DFT results

HSE06+BSE predicts that Al2ZnS4 in P-42m has a BSE refractive index at 589 nm of 2.410.

HSE06+BSE predicts that SnHfO4 in P-421m has a BSE refractive index at 589 nm of 2.050.

G0W0+BSE predicts that TlInSeBr6 in I-4 has a BSE refractive index at 589 nm of 2.534.

HSE06+BSE gives tetragonal SiS2 in I-42d a BSE refractive index at 589 nm of 2.511.